| crystal | space group | case | functional | result |
|---|---|---|---|---|
| V$_{2}$MoGe$_{6}$ (vanadium molybdenum germanide) | C222 | (001) facet, 13.2 Å thick layer | HSE12s | magnetization M 0.51 μ_B/atom |
| OsOCl$_{2}$ | Immm | 2D form, 3-layer | LDA | mean density of states in a window of roughly ±0.2 eV centred on E$_{F}$ 0.220 states/eV per atom |